Calculated properties

Task: estimate the MVS result for Mg5Ni (110) (space group #123) (film thickness 8.8 Å).
Answer: work function 3.70 eV

Task: estimate the SOGGA result for Ba3Pt7Ga2 (100) (space group #12) (film thickness 9.2 Å).
Answer: work function 3.38 eV

Q: What does r²SCAN+rVV10 give for Ru2Ir3Co2 (100) (space group #12) (film thickness 8.7 Å)?
A: The work function is 4.87 eV.

Task: estimate the PBEsol result for the (010) surface of PdTeSe (space group P21/m) (9.8 Å film).
Answer: work function 4.81 eV

Q: What does r²SCAN-L give for Nb4Ru5Ir (001) (space group #2) (film thickness 12.2 Å)?
A: The work function is 3.99 eV.

Q: What does SOGGA give for BaCaZn2Ge2 (11-20) (space group #164) (film thickness 8.7 Å)?
A: The work function is 3.14 eV.

Task: estimate the r2SCAN result for Sc2AlN3 (100) (space group #11) (film thickness 5.3 Å).
Answer: work function 3.32 eV

Task: estimate the r2SCAN result for the (100) surface of Yb3Co (space group Pnma) (14.3 Å film).
Answer: work function 2.84 eV

Q: What does PBEsol give for Cr3Fe3GeAs2 (10-10) (space group #189) (film thickness 15.3 Å)?
A: The work function is 4.27 eV.

Q: What does optB88-vdW give for Pt2CuAl (100) (space group #139) (film thickness 6.0 Å)?
A: The work function is 5.21 eV.

Task: estimate the OFR2 result for the (111) surface of Sc2Ir6B (space group Fm-3m) (13.8 Å film).
Answer: work function 5.04 eV

Q: What does PBEsol give for a (001) slab of NiHfAs2 (thickness ≈ 13 Å, indices referred to the ordered cell, Bi substituted for the outermost As)?
A: The work function is 4.16 eV.

Q: What does BLYP give for PtPdIn (010) (space group #12) (film thickness 8.2 Å)?
A: The work function is 4.15 eV.

Q: What does mBEEF give for Ti2Ga (001) (space group #63) (film thickness 11.3 Å)?
A: The work function is 4.30 eV.

Q: What does r2SCAN give for a (100) slab of BaAuSn (thickness ≈ 10 Å, indices referred to the ordered cell, Pb substituted for the outermost Sn)?
A: The work function is 3.11 eV.

Q: What does HSE06 give for Nb5Se4 (110) (space group #87) (film thickness 7.0 Å)?
A: The work function is 3.59 eV.

Q: What does PBEsol give for a (110) slab of Ti2VSn (thickness ≈ 12 Å, indices referred to the ordered cell, Pb substituted for the outermost Sn)?
A: The work function is 4.44 eV.

Q: What does PBEsol give for CuSbSe (100) (space group #31) (film thickness 7.7 Å)?
A: The work function is 4.59 eV.

Q: What does HSE06 give for delafossite silver aluminate (10-10) (space group #166) (film thickness 5.8 Å) (remark: doubtful)?
A: The work function is 6.06 eV.

Task: estimate the LDA result for a (100) slab of BaCaZn (thickness ≈ 14 Å, indices referred to the ordered cell, Sr substituted for the outermost Ca).
Answer: work function 1.36 eV

Q: What does PBEsol give for RhSn2 (101) (space group #140) (film thickness 4.2 Å)?
A: The work function is 4.59 eV.

Q: What does HSE12s give for Ti2AgAl3 (11-20) (space group #156) (film thickness 4.4 Å)?
A: The work function is 3.94 eV.

Q: What does HSE06 give for VWMo2Si8 (010) (space group #35) (film thickness 7.8 Å)?
A: The work function is 4.48 eV.

Task: estimate the PBEsol result for L12 MnPt3 (311) (space group #221) (film thickness 4.7 Å).
Answer: work function 5.42 eV

Task: estimate the rVV10 result for a (0001) slab of MgGa2 (ca. 10 Å thick).
Answer: work function 4.49 eV

Q: What does r²SCAN+rVV10 give for YScAg4 (101) (space group #123) (film thickness 10.0 Å)?
A: The work function is 4.27 eV.

Q: What does PBEsol give for ZrNiSi2 (001) (space group #63) (film thickness 13.4 Å)?
A: The work function is 4.46 eV.

Task: estimate the HSE06 result for PdAuAl4 (101) (space group #123) (film thickness 10.3 Å).
Answer: work function 4.11 eV

Task: estimate the PBEsol result for ZrTaC2 (100) (space group #129) (film thickness 8.0 Å).
Answer: work function 3.60 eV

Task: estimate the SOGGA result for Ti2Nb5Mo (100) (space group #139) (film thickness 11.4 Å).
Answer: work function 4.57 eV

Q: What does HISS+SOC give for the (010) surface of Y2IrNi (space group P21/m) (6.1 Å film)?
A: The work function is 3.46 eV.

Q: What does HSE06 give for YbNi2Ge2 (100) (space group #139) (film thickness 4.0 Å)?
A: The work function is 4.08 eV.